DFT results

r²SCAN with a full core hole run on amorphous form of Ga₂O₃, O atom (neighbours Ga at 1.91 Å (which has 5 O), Ga at 1.93 Å (5 O), Ga at 1.94 Å (5 O)), defect-free, quenched sample 5, 1 eV broadening, energy scale calibrated to ZnO's measured peak (remark: not checked against measurements; a learned potential made the glass) finished: O K-edge absorption cross section at the 1st of 5 peaks = 1.12 Mb, oxygen K-edge photoabsorption cross section at peak 2 of 5 = 0.88 Mb, O K-edge absorption cross section at the 3rd of 5 peaks = 0.65 Mb, absolute height of the 4th of 5 oxygen K-edge XAS peaks = 0.51 Mb, absolute height of the 5th of 5 oxygen K-edge XAS peaks = 0.51 Mb